Formula  Symmetry  System  Method  Remark  Result
Cu<sub>6</sub>STe<sub>5</sub>  No. 25  +1.5% (001) biaxial strain  DFT (LDA)  doubtful: it includes the strain energy of another functional's geometry  total energy per atom referenced to zero strain 4.979 meV per atom
CaCuP  P63/mmc  -  DFT (r2SCAN)  -  atomic volume 18 Å3/atom